First-principles data

At the TM level, Ca2CdSi (Fm-3m) shows an E_form of -0.4 eV per atom.